DFT results

Calculations on CoRhTeO6 (P-31c) with r²SCAN+U yield a number of electrons in occupied 3d states per Co atom of 7.1, a cobalt 3d band centre (filled states only, Fermi level at zero) of -3.06 eV, a number of electrons in occupied 4d states per Rh atom of 7.0, a rhodium 4d band centre (filled states only, Fermi level at zero) of -3.06 eV, a number of electrons in occupied 5s states per Te atom of 0.8 and a tellurium 5s band centre (filled states only, Fermi level at zero) of -10.26 eV.
Calculations on TlSeO3 (P2_1/c) with r2SCAN yield a number of electrons in occupied 2p states per O atom of 4.9 and a normalized first moment of the occupied O 2p projected density of states about the VBM of -2.98 eV.